DFT results

We ran r²SCAN+U on Ti₂WO₆ (space group #10) and found that its density is 6.39 g/cm³ and its energy above competing phases is 15 meV/atom.

We ran r²SCAN on ScCr2Zn (space group P1) and found that its density is 5.49 g/cm³ and its cohesive energy is 3.21 eV/atom.

When FeZrO4 (space group P-1) is calculated with r²SCAN+U, the density is 5.21 g/cm³ and the energy above competing phases is 91 meV/atom.

When calcite-type indium borate is calculated with r²SCAN, the density is 5.49 g/cm³ and the cohesive energy is 5.71 eV/atom.

When ScTi₄P₅ (space group #194) is calculated with r²SCAN+rVV10, the density is 4.07 g/cm³, the energy above competing phases is 22 meV/atom, the cohesive energy is 5.55 eV/atom and the states at Fermi level is 0.34 per eV per atom.

When Mo₅NiP₂ (space group #81) is calculated with r²SCAN+rVV10, the density is 9.04 g/cm³, the energy above competing phases is 27 meV/atom, the cohesive energy is 5.64 eV/atom and the states at Fermi level is 0.63 per eV per atom.

We ran r²SCAN on Zr₆Nb₃C₂N₇ (space group #166) and found that its density is 7.46 g/cm³, its energy above competing phases is 22 meV/atom, its cohesive energy is 7.25 eV/atom and its states at Fermi level is 0.24 per eV per atom.

We ran r²SCAN on YBC (space group #63) and found that its density is 4.76 g/cm³, its energy above competing phases is 55 meV/atom, its cohesive energy is 6.53 eV/atom and its states at Fermi level is 0.19 per eV per atom.

When Sc2CrMoN5 (space group P63/mmc) is calculated with r²SCAN, the density is 5.28 g/cm³, the energy above competing phases is 366 meV/atom, the cohesive energy is 5.52 eV/atom and the states at Fermi level is 0.45 per eV per atom.

We ran r²SCAN on ZrTc (space group #221) and found that its density is 8.92 g/cm³, its energy above competing phases is -46 meV/atom, its cohesive energy is 6.37 eV/atom and its states at Fermi level is 0.90 per eV per atom.

When TaFe₂AlC₂ (space group #194) is calculated with r²SCAN, the density is 8.63 g/cm³, the energy above competing phases is 251 meV/atom, the cohesive energy is 6.11 eV/atom and the states at Fermi level is 0.46 per eV per atom.

We ran r²SCAN on ZnSiO₃ (zinc metasilicate) (space group #15) and found that its density is 4.38 g/cm³, its energy above competing phases is 150 meV/atom and its cohesive energy is 5.27 eV/atom. Experimentally, ZnSiO3 (ilmenite, R-3) has a density of 5.253 g/cm³ (X-ray density, powder X-ray diffraction).

We ran r²SCAN on Y6CrGe (space group Pm) and found that its density is 4.80 g/cm³, its energy above competing phases is 162 meV/atom, its cohesive energy is 4.16 eV/atom and its states at Fermi level is 0.53 per eV per atom.

When CaCd₇Al₄As₄S₈ (space group #160) is calculated with r²SCAN+rVV10, the density is 4.51 g/cm³, the energy above competing phases is 28 meV/atom and the cohesive energy is 3.49 eV/atom.

When ZnGa2HfS6 (space group P-31m) is calculated with r²SCAN+rVV10, the density is 5.13 g/cm³, the energy above competing phases is 222 meV/atom and the cohesive energy is 4.23 eV/atom.

When RbCeHgO3 (space group P-62m) is calculated with r²SCAN, the density is 6.80 g/cm³, the energy above competing phases is 296 meV/atom, the cohesive energy is 4.33 eV/atom and the states at Fermi level is 0.26 per eV per atom.

We ran r²SCAN on ReSi₁₈(NH)₉(NH₂)N₂₀ (space group #1) and found that its density is 3.08 g/cm³, its energy above competing phases is 61 meV/atom and its cohesive energy is 5.29 eV/atom.

When CaMn₈O₁₆ (space group #7) is calculated with r²SCAN+U, the density is 4.51 g/cm³ and the energy above competing phases is 11 meV/atom.

We ran r²SCAN+U on Na₉Fe₄Mo₅O₂₄(PO₄) (space group #160) and found that its density is 3.76 g/cm³ and its energy above competing phases is 33 meV/atom.

We ran r²SCAN on Li3CaAgSeI4 (space group P3m1) and found that its density is 3.95 g/cm³, its energy above competing phases is 47 meV/atom and its cohesive energy is 3.04 eV/atom.

When MgCoS2 (space group P21/c) is calculated with r²SCAN+rVV10, the density is 2.98 g/cm³, the energy above competing phases is 135 meV/atom and the cohesive energy is 4.20 eV/atom.

We ran r²SCAN on ordered FeGa₁.₅Al₂.₅ (space group #166) and found that its density is 4.41 g/cm³, its energy above competing phases is 117 meV/atom, its cohesive energy is 3.63 eV/atom and its states at Fermi level is 0.27 per eV per atom.

When Ba2La2NiAs4 (space group Ibam) is calculated with r²SCAN, the density is 5.67 g/cm³, the energy above competing phases is 150 meV/atom, the cohesive energy is 4.38 eV/atom and the states at Fermi level is 0.45 per eV per atom.

We ran r²SCAN+rVV10 on AuSiNS (space group #7) and found that its density is 7.16 g/cm³, its energy above competing phases is 145 meV/atom, its cohesive energy is 4.73 eV/atom and its states at Fermi level is 0.22 per eV per atom.

We ran r²SCAN on Mn₄BeGaB₄ (space group #47) and found that its density is 6.19 g/cm³, its cohesive energy is 4.73 eV/atom and its states at Fermi level is 0.341 per eV per atom.

When V3W5Cu2 (space group P4/nmm) is calculated with r²SCAN, the density is 14.00 g/cm³, the energy above competing phases is 23 meV/atom, the cohesive energy is 6.22 eV/atom and the states at Fermi level is 0.44 per eV per atom.

We ran r²SCAN on Cu₄Nb₃WO₁₂ (space group #8) and found that its density is 5.24 g/cm³, its energy above competing phases is 102 meV/atom and its cohesive energy is 5.84 eV/atom.

We ran r²SCAN+rVV10 on HgReO3 (space group Pmma) (no spin) and found that its density is 9.19 g/cm³, its cohesive energy is 4.85 eV/atom and its states at Fermi level is 0.20 per eV per atom.

We ran r²SCAN+U on LuTiO₃ perovskite and found that its density is 7.97 g/cm³ and its energy above competing phases is -10 meV/atom.

When MgCo₃Zn₂ (space group #191) is calculated with r²SCAN, the density is 6.98 g/cm³, the energy above competing phases is 197 meV/atom, the cohesive energy is 3.02 eV/atom and the states at Fermi level is 0.55 per eV per atom.

We ran r²SCAN on La₂Ga₃Ge (space group #187) and found that its density is 6.58 g/cm³, its energy above competing phases is 15 meV/atom, its cohesive energy is 4.21 eV/atom and its states at Fermi level is 0.41 per eV per atom.

We ran r²SCAN+rVV10 on TiGeMoS₄ (space group #143) and found that its density is 4.37 g/cm³, its energy above competing phases is 97 meV/atom, its cohesive energy is 4.87 eV/atom and its states at Fermi level is 0.24 per eV per atom.